Calculated properties

Formula  Symmetry  Case  Method  Remark  Result
ordered PtSe0.25S0.75Te  -  2D sheet  DFT (r2SCAN)  -  mean distance to the nearest neighbour 2.534 Å; height between the outermost atoms 2.818 Å; lattice constant a 7.580 Å; mean distance from Se to its 3 nearest neighbours 2.584 Å; mean distance from S to its 3 nearest neighbours 2.485 Å
VW3Si8  Immm  (010) surface, 7.9 Å film  DFT-PBE  -  mean distance to the nearest neighbour 2.533 Å; distance between the film's outermost nuclei 6.462 Å; shortest distance between two atoms 2.478 Å
TiNiSi2(1 0 0)  Pmn2_1  film thickness 7.6 Å  DFT-PBEsol  -  mean distance to the nearest neighbour 2.379 Å; distance between the film's outermost nuclei 5.942 Å; shortest distance between two atoms 2.291 Å
CuPt-type In0.5Ga0.5As(11-20)  -  film thickness 12.5 Å  DFT (r2SCAN)  -  mean distance to the nearest neighbour 2.490 Å; distance between the film's outermost nuclei 11.25 Å; shortest distance between two atoms 2.429 Å
zinc-blende cadmium(II) sulfide(1 1 0)  -  film thickness 14.4 Å  DFT-PBEsol  -  mean distance to the nearest neighbour 2.493 Å; distance between the film's outermost nuclei 12.71 Å; shortest distance between two atoms 2.451 Å
GaAl2As3(1 0 0)  I-4m2  film thickness 10.0 Å  DFT-PBEsol  -  mean distance to the nearest neighbour 2.447 Å; distance between the film's outermost nuclei 8.527 Å; shortest distance between two atoms 2.424 Å
FeAs4  C2/c  (001) surface, 8.9 Å film  DFT-PBEsol  doubtful  mean distance to the nearest neighbour 2.293 Å; distance between the film's outermost nuclei 6.861 Å; shortest distance between two atoms 2.209 Å
TiAl3-type TaPd3(1 0 0)  -  film thickness 3.9 Å  DFT-PBE  -  mean distance to the nearest neighbour 2.636 Å; distance between the film's outermost nuclei 2.633 Å; shortest distance between two atoms 2.595 Å
cubic V4GaS8(0 0 1)  -  film thickness 14.4 Å  DFT-PBEsol  -  mean distance to the nearest neighbour 2.280 Å; distance between the film's outermost nuclei 12.31 Å; shortest distance between two atoms 2.204 Å
ZrSnTe4  P2/m  2D sheet, number of layers: 1  PBE+D3(BJ)  -  mean distance to the nearest neighbour 2.904 Å; height between the outermost atoms 3.610 Å; lattice constant a 3.898 Å; lattice constant b 7.169 Å
ZnPt  -  (001) slab, ≈7 Å thick, Pt → Hg substitution at the outermost Pt sites  DFT-PBEsol  -  mean distance to the nearest neighbour 2.547 Å; height between the outermost atoms 6.319 Å; distance from a replaced site to the nearest atom of the rest of the film 2.605 Å
Fe2PtNi9(0001)  P-3m1  film thickness 18.6 Å  DFT-PBE  -  mean distance to the nearest neighbour 2.498 Å; distance between the film's outermost nuclei 16.53 Å; shortest distance between two atoms 2.463 Å
Sn2Pb3Si3(11-20)  P3m1  film thickness 4.4 Å  DFT-PBE  -  mean distance to the nearest neighbour 2.638 Å; distance between the film's outermost nuclei 3.929 Å; shortest distance between two atoms 2.274 Å
InGaSb2  P3m1  (11-20) surface, 6.7 Å film  DFT-PBEsol  -  mean distance to the nearest neighbour 2.683 Å; distance between the film's outermost nuclei 5.097 Å; shortest distance between two atoms 2.620 Å
FeB-type titanium monosilicide(0 1 0)  -  film thickness 7.3 Å  DFT-PBE  -  mean distance to the nearest neighbour 2.455 Å; distance between the film's outermost nuclei 5.680 Å; shortest distance between two atoms 2.367 Å
CaGa2(10-10)  P6_3/mmc  film thickness 15.7 Å  DFT-PBE  -  mean distance to the nearest neighbour 2.832 Å; distance between the film's outermost nuclei 14.65 Å; shortest distance between two atoms 2.663 Å